DFT results

Task: estimate the r²SCAN+U result for Hf2CrBa3O9 (space group C2/m).
Answer: hole effective mass at 3° from [10−1] 3.6 m₀, hole effective mass along the b axis 4.2 m₀ and hole effective mass at 22° from [101] 11 m₀

Task: estimate the r²SCAN+U+rVV10 result for CoFr3O3 (space group P2_1/m).
Answer: hole effective mass at 4 degrees from the crystallographic c direction 6.1 m₀